Simulation summary

the H-transfer step from adsorbed CH2C(C)O to the Rh(211) surface, CH2C(C)O* → CHC(C)O* + H* was studied in rev-vdW-DF2 (remark: not checked against measurements), where its reaction energy (each species adsorbed separately) equals 0.10 eV.
Within r2SCAN+rVV10, a freestanding ZrO2 membrane with (210) faces and 5 cation layers, derived from the antipolar orthorhombic Pbca polymorph (indexed on a 10.1 × 5.3 × 5.1 Å cell, bare) (remark: not checked against measurements) is found to have a mean bond length in cation layer 1 (counted from the face with the higher vacuum level) of 2.051 Å, a mean bond length in cation layer 2 (counted from the face with the higher vacuum level) of 2.152 Å, a mean bond length in cation layer 3 (counted from the face with the higher vacuum level) of 2.147 Å, a mean bond length in cation layer 4 (counted from the face with the higher vacuum level) of 2.145 Å and a mean bond length in cation layer 5 (counted from the face with the higher vacuum level) of 2.077 Å.